Al<sub>16</sub>Ni<sub>7</sub>Ti<sub>6</sub> (Fm-3m) by r2SCAN (remark: metallic, and in good metals electrons carry most of the heat) → electronic thermal conductivity by Wiedemann Franz at 300 K 12 W/(m K), bulk over shear modulus 1.39, longitudinal sound speed 7.79 km/s, transverse sound speed 4.72 km/s, mean sound speed 5.21 km/s, Debye temperature 645 K, minimum lattice thermal conductivity 1.7 W/(m K)
Sb<sub>2</sub>TeS<sub>2</sub> (R-3m) by r²SCAN+rVV10 → energy above hull 109 meV/atom, cohesive energy 3.00 eV/atom, density 5.36 g/cm³, formation energy with spin-orbit coupling -0.134 eV/atom
Pt<sub>3</sub>Pd<sub>4</sub>Cr (Immm) by r2SCAN → log moment slope with log volume 0.72, hydrostatic bulk modulus 207 GPa
Ir<sub>2</sub>Y<sub>5</sub>Sb (I4/mcm), 121Sb Mössbauer spectrum by r2SCAN → isomer shift against InSb (Sb) 1.57 mm/s, quadrupole coupling (Sb) 0.65 mm/s, field gradient Vzz (Sb) -1.48 ×10²¹ V/m², field gradient's asymmetry (Sb) 0.00
Sr2IrN (P4/mmm) by r²SCAN+rVV10 → plasma frequency 4.22 eV, rms Fermi velocity 5.91 ×10⁵ m/s, resistivity times mean free path 17.4 ×10⁻¹⁶ Ω m², lowest plasma frequency 1.87 eV, highest plasma frequency 6.82 eV, resistivity times mean free path along best axis 6.98 ×10⁻¹⁶ Ω m²
AlZnYGe<sub>2</sub> (P3m1) by r2SCAN → interband ε2 (3 eV) 23, interband ε2 (5 eV) 12
Ni3Al (Pmmn) by r2SCAN → mean Bader basin volume (Ni) 13.0 Å³, mean Bader basin volume (Al) 5.1 Å³
Ni<sub>7</sub>HfAs<sub>2</sub> (I4/mmm) by r2SCAN → states at the Fermi level per eV per atom of its element (Hf 5d) 0.20, states at the Fermi level per eV per atom of its element (Ni 3d) 0.34, states at the Fermi level per eV per atom of its element (As 4s) 0.025, states at the Fermi level per eV per atom of its element (As 4p) 0.34